Calculated properties

Within ωB97M-V/C-PCM//B3LYP-D4, HF₂⁻-mediated Si–O bond scission in aqueous Si(OH)₃-OTi(OH)₃ (a molecular model of titanium silicate) (microsolvated by 3 extra waters, 1 mol/L etchant, associative route) (remark: this method missed its lab check; the metal has fewer neighbors than in many solids, so may react far more easily than its film; the metal may hold too few waters; forms with a further bridge, which can be much lower, were left out) is found to have a Gibbs energy barrier at 25 °C (largest rise from the reactants or any minimum reached first) of 49.7 kJ/mol and a log10 of the Eyring rate per bond in s⁻¹ (25 °C, 1 mol/L of etchant) of 4.1.

Within DFT-PBEsol, polar Pca2₁ Hf₀.₅Zr₀.₅O₂ containing Sc on 6.25% of cation sites together with compensating O-site vacancies on 1.56% of O sites (0 GPa, Hf₁₅Zr₁₅Sc₂O₆₃ quasirandom supercell, single configuration) is found to have a mean static permittivity (at fixed strain) of 24.0, a static permittivity along the long axis a (at fixed strain) of 21.0, a static permittivity along b (at fixed strain) of 25.8 and a static permittivity along the polar axis c (at fixed strain) of 25.3.